Simulation summary

Task: estimate the r²SCAN-D4//ωB97X-D3(BJ) result for gaseous SiF2Cl2 (name: dichlorodifluorosilane) (remark: this method's mean absolute error is over its lab check's limit).
Answer: vertical ionization energy 12.02 eV and adiabatic electron affinity 0.64 eV

Task: estimate the ωB97M-V//ωB97X-D3(BJ) result for gaseous Si(NHtBu)2 (name: bis(tert-butylamido)silicon) (remark: not checked against measurements).
Answer: vertical ionization energy 8.08 eV and adiabatic ionization energy 7.45 eV

Task: estimate the ωB97M-V//ωB97X-D3(BJ) result for gaseous BCl(NEt2) (name: chloro(diethylamido)boron) (remark: not checked against measurements).
Answer: vertical ionization energy 7.58 eV, adiabatic ionization energy 5.97 eV, vertical electron affinity 0.16 eV, adiabatic electron affinity 0.67 eV and anion vertical detachment energy 1.24 eV

Task: estimate the CCSD(T)//ωB97X-D3(BJ) result for gaseous CoMe(CO) (name: carbonyl(methyl)cobalt) (remark: not checked against measurements).
Answer: vertical ionization energy 8.46 eV, adiabatic ionization energy 7.96 eV, vertical electron affinity 1.05 eV, adiabatic electron affinity 1.37 eV and anion vertical detachment energy 1.46 eV

Q: What does ωB97M-V//ωB97X-D3(BJ) give for gaseous RuOCl3 (name: trichlorooxoruthenium) (remark: not checked against measurements)?
A: The vertical ionization energy is 10.21 eV, the adiabatic ionization energy is 10.01 eV, the vertical electron affinity is 3.67 eV, the adiabatic electron affinity is 4.09 eV and the anion vertical detachment energy is 4.29 eV.

Task: estimate the PBE0-D3(BJ)//ωB97X-D3(BJ) result for gaseous InMe3(NMe3) (name: trimethyl(trimethylamine)indium) (remark: not checked against measurements).
Answer: vertical ionization energy 8.13 eV and adiabatic ionization energy 7.22 eV

Task: estimate the B2GP-PLYP-D3(BJ)//ωB97X-D3(BJ) result for gaseous TiBr (name: titanium monobromide).
Answer: vertical ionization energy 6.96 eV

Q: What does B2GP-PLYP-D3(BJ)//ωB97X-D3(BJ) give for gaseous SiMe3(SMe) (name: (methanethiolato)trimethylsilane) (remark: not checked against measurements)?
A: The vertical ionization energy is 8.61 eV and the adiabatic ionization energy is 8.30 eV.

Q: What does r²SCAN-D4//ωB97X-D3(BJ) give for gaseous PMe2(SMe) (name: (methanethiolato)dimethylphosphine) (remark: not checked against measurements)?
A: The vertical ionization energy is 8.21 eV and the adiabatic ionization energy is 7.45 eV.

Task: estimate the r²SCAN-D4//ωB97X-D3(BJ) result for gaseous AuF3 (name: gold trifluoride) (remark: not checked against measurements).
Answer: vertical ionization energy 12.14 eV, adiabatic ionization energy 12.06 eV, vertical electron affinity 3.83 eV, adiabatic electron affinity 4.27 eV and anion vertical detachment energy 4.75 eV

Task: estimate the r²SCAN-D4//ωB97X-D3(BJ) result for gaseous TaHF2 (name: difluorohydridotantalum) (remark: not checked against measurements; a ground state's spin is unsure).
Answer: vertical ionization energy 8.46 eV, adiabatic ionization energy 8.10 eV, vertical electron affinity 0.73 eV and adiabatic electron affinity 0.75 eV

Q: What does ωB97M-V//ωB97X-D3(BJ) give for gaseous MoCl3(OiPr) (name: trichloro(isopropoxo)molybdenum) (remark: not checked against measurements)?
A: The vertical ionization energy is 8.39 eV, the adiabatic ionization energy is 7.98 eV, the vertical electron affinity is 1.46 eV, the adiabatic electron affinity is 2.46 eV and the anion vertical detachment energy is 3.33 eV.

Task: estimate the ωB97M-V//ωB97X-D3(BJ) result for gaseous GaMe2(SiCl3) (name: dimethyl(trichlorosilyl)gallium) (remark: not checked against measurements).
Answer: vertical ionization energy 9.36 eV, adiabatic ionization energy 8.51 eV, vertical electron affinity 0.42 eV, adiabatic electron affinity 1.05 eV and anion vertical detachment energy 1.87 eV

Q: What does B2GP-PLYP-D3(BJ)//ωB97X-D3(BJ) give for gaseous TiCl(OEt) (name: chloro(ethoxo)titanium) (remark: not checked against measurements)?
A: The vertical ionization energy is 7.29 eV and the adiabatic ionization energy is 7.02 eV.

Task: estimate the B2GP-PLYP-D3(BJ)//ωB97X-D3(BJ) result for gaseous Ru(O2CH) (name: (formato)ruthenium) (remark: not checked against measurements).
Answer: vertical ionization energy 8.22 eV, adiabatic ionization energy 7.87 eV and adiabatic electron affinity 1.09 eV

Q: What does r²SCAN-D4//ωB97X-D3(BJ) give for gaseous IrF2(NH2) (name: amidodifluoroiridium) (remark: not checked against measurements)?
A: The vertical ionization energy is 8.77 eV, the adiabatic ionization energy is 8.66 eV, the vertical electron affinity is 0.82 eV, the adiabatic electron affinity is 1.85 eV and the anion vertical detachment energy is 2.38 eV.

Q: What does ωB97M-V//ωB97X-D3(BJ) give for gaseous Ta(SiMe3)F4 (name: tetrafluoro(trimethylsilyl)tantalum) (remark: not checked against measurements)?
A: The vertical ionization energy is 9.57 eV, the adiabatic ionization energy (the cation is rearranged) is 7.49 eV, the vertical electron affinity is 0.58 eV, the adiabatic electron affinity is 1.26 eV and the anion vertical detachment energy is 2.05 eV.

Task: estimate the PBE0-D3(BJ)//ωB97X-D3(BJ) result for gaseous SiCl(OH)3 (name: chlorotrihydroxysilane) (remark: not checked against measurements).
Answer: vertical ionization energy 11.42 eV and adiabatic ionization energy 10.79 eV

Q: What does B2GP-PLYP-D3(BJ)//ωB97X-D3(BJ) give for gaseous Ga(OAc) (name: (acetato)gallium) (remark: not checked against measurements)?
A: The vertical ionization energy is 9.16 eV and the adiabatic ionization energy is 8.90 eV.

Q: What does r²SCAN-D4//ωB97X-D3(BJ) give for gaseous VMe (name: methylvanadium) (remark: not checked against measurements)?
A: The vertical ionization energy is 7.03 eV, the vertical electron affinity is 0.45 eV, the adiabatic electron affinity is 0.46 eV and the anion vertical detachment energy is 0.47 eV.

Task: estimate the CCSD(T)//ωB97X-D3(BJ) result for gaseous Sb(vinyl) (name: vinylantimony) (remark: not checked against measurements).
Answer: vertical ionization energy 7.89 eV, adiabatic ionization energy 7.87 eV, vertical electron affinity 1.10 eV, adiabatic electron affinity 1.17 eV and anion vertical detachment energy 1.16 eV

Task: estimate the CCSD(T)//ωB97X-D3(BJ) result for gaseous AsBr (name: arsenic monobromide) (remark: not checked against measurements).
Answer: vertical ionization energy 8.80 eV, adiabatic ionization energy 8.74 eV, vertical electron affinity 1.23 eV, adiabatic electron affinity 1.38 eV and anion vertical detachment energy 1.45 eV

Q: What does r²SCAN-D4//ωB97X-D3(BJ) give for gaseous Se(CF3) (name: (trifluoromethyl)selenium) (remark: not checked against measurements)?
A: The vertical ionization energy is 10.11 eV, the adiabatic ionization energy is 9.88 eV, the vertical electron affinity is 2.69 eV, the adiabatic electron affinity is 2.89 eV and the anion vertical detachment energy is 3.04 eV.

Q: What does PBE0-D3(BJ)//ωB97X-D3(BJ) give for gaseous YCl3(OH2) (name: aquatrichloroyttrium) (remark: not checked against measurements)?
A: The vertical ionization energy is 10.50 eV, the adiabatic ionization energy is 9.83 eV, the vertical electron affinity is 0.64 eV, the adiabatic electron affinity is 0.83 eV and the anion vertical detachment energy is 1.48 eV.

Task: estimate the PBE0-D3(BJ)//ωB97X-D3(BJ) result for gaseous HfClBr2 (name: dibromochlorohafnium) (remark: not checked against measurements).
Answer: vertical ionization energy 7.88 eV, adiabatic ionization energy 7.61 eV, vertical electron affinity 1.21 eV, adiabatic electron affinity 1.22 eV and anion vertical detachment energy 1.34 eV

Task: estimate the CCSD(T)//ωB97X-D3(BJ) result for gaseous SeOBr (name: bromooxoselenium) (remark: not checked against measurements).
Answer: vertical ionization energy 9.27 eV, adiabatic ionization energy 9.23 eV and vertical electron affinity 1.91 eV

Task: estimate the ωB97M-V//ωB97X-D3(BJ) result for gaseous MoO(acac) (name: (acetylacetonato)oxomolybdenum) (remark: not checked against measurements; a ground state's spin is unsure).
Answer: vertical ionization energy 6.55 eV and adiabatic ionization energy 6.46 eV

Task: estimate the r²SCAN-D4//ωB97X-D3(BJ) result for gaseous MoOF3 (name: trifluorooxomolybdenum) (remark: not checked against measurements).
Answer: vertical ionization energy 9.38 eV, adiabatic ionization energy 8.84 eV, vertical electron affinity 1.15 eV, adiabatic electron affinity 2.12 eV and anion vertical detachment energy 2.80 eV

Q: What does B2GP-PLYP-D3(BJ)//ωB97X-D3(BJ) give for gaseous ZrHF3 (name: trifluorohydridozirconium) (remark: not checked against measurements)?
A: The vertical ionization energy is 11.61 eV, the adiabatic ionization energy is 10.67 eV, the adiabatic electron affinity is 0.50 eV and the anion vertical detachment energy is 1.43 eV.

Task: estimate the r²SCAN-D4//ωB97X-D3(BJ) result for gaseous SnCl(OMe) (name: chloro(methoxo)tin) (remark: not checked against measurements).
Answer: vertical ionization energy 9.65 eV, adiabatic ionization energy 9.18 eV, vertical electron affinity 0.86 eV, adiabatic electron affinity 1.15 eV and anion vertical detachment energy 1.43 eV

Task: estimate the CCSD(T)//ωB97X-D3(BJ) result for gaseous Bi(OMe) (name: methoxobismuth) (remark: not checked against measurements).
Answer: vertical ionization energy 7.61 eV, adiabatic ionization energy 7.57 eV, vertical electron affinity 1.08 eV, adiabatic electron affinity 1.26 eV and anion vertical detachment energy 1.25 eV

Q: What does ωB97M-V//ωB97X-D3(BJ) give for gaseous Ir(PF3) (name: (trifluorophosphine)iridium) (remark: not checked against measurements)?
A: The vertical ionization energy is 8.48 eV and the adiabatic ionization energy is 8.20 eV.